Simulation summary

Cu single atom on defective free-standing graphene with one C vacancy by rev-vdW-DF2 on r²SCAN+rVV10 geometries (remark: the same calculation in r2SCAN+rVV10 missed its lab check) => adsorption energy at the most stable site, relative to the isolated atom (positive = bound) 3.66 eV, energy of the transition state for crossing the sheet, with the free atom as zero -2.53 eV, most favorable site energy, adatom on the perfect sheet as reference -3.28 eV, saddle-point energy for permeation through the sheet, relative to an adatom on the pristine sheet -2.15 eV
one Ag atom on a free-standing trigonal-prismatic (1H) WSe2 monolayer lacking one Se atom in the upper face and the Se atom directly beneath it by HSE06+rVV10 on r²SCAN+rVV10 geometries (remark: the same calculation in r2SCAN+rVV10 missed its lab check) => adsorption energy at the most stable site, relative to the isolated atom (positive = bound) 2.24 eV, energy of the transition state for crossing the sheet, with the free atom as zero 0.91 eV, most favorable site energy, adatom on the perfect sheet as reference -1.64 eV, saddle-point energy for permeation through the sheet, relative to an adatom on the pristine sheet 1.51 eV
single Bi atom on free-standing graphene with an N-doped divacancy (4 rim C atoms replaced by N) by rev-vdW-DF2 on r²SCAN+rVV10 geometries (remark: the same calculation in r2SCAN+rVV10 missed its lab check) => adsorption energy at the most stable site, relative to the isolated atom (positive = bound) 3.08 eV, energy of the transition state for crossing the sheet, with the free atom as zero 0.60 eV, most favorable site energy, adatom on the perfect sheet as reference -2.90 eV, saddle-point energy for permeation through the sheet, relative to an adatom on the pristine sheet 0.78 eV
Re (single atom) / free-standing pristine 1L 1T-TiS2 by HSE06+rVV10 on r²SCAN+rVV10 geometries (remark: the same calculation in r2SCAN+rVV10 missed its lab check; a second code binds it more weakly) => adsorption energy at the most stable site, relative to the isolated atom (positive = bound) 5.30 eV, energy of the transition state for crossing the sheet, with the free atom as zero -3.68 eV